First-principles data

Hf2SnS4Se2 (P3m1), under biaxial strain of +0.75% in the (0001) plane by rev-vdW-DF2 -> atomic volume 23.7 A^3/atom
Ni2CoGaO6 (R3), under biaxial strain of +3% in the (0001) plane by MACE-MPA-0 (machine-learned potential) -> strain-induced change in total energy 15.19 meV atom⁻¹, average in-plane normal stress (+ tensile, − compressive) 8.026 GPa
Nb10Pb7 (P-31m), under biaxial strain of -2.4% in the (0001) plane by r²SCAN+SOC -> atomic volume 20.8 A^3/atom
ZrPdSi (P-62m) by PET-OMat-S (machine-learned potential) -> elastic stiffness coefficient c44 96.97 GPa, Hill-averaged Poisson ratio 0.298, polycrystalline P-wave velocity 5.705 km s⁻¹, polycrystalline transverse sound velocity 3.059 km s⁻¹, Θ_D (elastic) 398.1 K
ZrPtGe (Pnma), under biaxial strain of +0.5% in the (001) plane by DFT (r2SCAN) -> calculated electronic band gap 0.00 eV
Pd3Cd7 (Im-3m) by TM -> formation energy from the elements -0.12 eV atom⁻¹
TcCl6 (P-31m) by DFT (LDA) -> calculated electronic band gap 0.00 eV
CSe2 (R-3c), at 1 GPa by HSE06+D3 -> lattice parameter a 12.26 Å, unit cell dimension c 15.77 Å, ρ_calc 3.299 g/cm^3, mean NN distance 1.685 Å, first-shell ⟨d⟩ at the Se site 1.685 Å
ScCu4As2 (P4_2/mnm) by DFT (r2SCAN) -> lattice parameter a 7.270 Å, unit cell dimension c 3.850 Å, ρ_calc 7.328 g/cm^3, mean NN distance 2.451 Å
Hf2PtNi (P21/m) by PET-OMat-S (machine-learned potential) (remark: without LO-TO splitting) -> maximum zone-center phonon frequency (no LO-TO splitting) 187 cm-1
Hf7AlN2 (Fm-3m), on the lattice of Ti7AlN2 by hybrid DFT (HSE06) -> Hill-averaged Poisson ratio 0.329, polycrystalline P-wave velocity 5.962 km s⁻¹, polycrystalline transverse sound velocity 3.011 km s⁻¹, Θ_D (elastic) 417.2 K
Cu4LiAl (C2/m) by DFT (r2SCAN) -> bulk modulus B_0 115 GPa
MnFe4Co4Ni (P4mm), with the lattice vectors of MnFe4Pt4Ni by DFT-PBEsol -> total magnetic moment per atom 2.19 Bohr magnetons per atom
inverse Heusler Fe2CoSi, under biaxial strain of +2% in the (001) plane by DFT (LDA) -> orbital magnetic moment μ_L of the most magnetic species 0.027 μB, strain-induced change in total energy 6.502 meV atom⁻¹, average in-plane normal stress (+ tensile, − compressive) 5.589 GPa
Ba2MoWO6 (Fm-3m) by r²SCAN+SOC -> total magnetic moment per atom 0.20 Bohr magnetons per atom
MgB2Se4 (I4/m) by DFT (r2SCAN) -> atomic volume 20.6 A^3/atom